| Formula | Space group | Method | r2SCAN+SOC band gap [eV] |
|---|---|---|---|
| C₉H₂₄Ga₂N₂ | P2/c | r²SCAN + SOC | 5.27 |
| cesium lithium thorium oxide CsLiThO₃ | Cmcm | r²SCAN + SOC | 4.18 |